Simulation summary

Cu2In (space group Fd-3m) was studied in PET-OMat-S (machine-learned potential), where its lowest optical phonon at the zone centre (negative if imaginary) equals 73.27 cm⁻¹.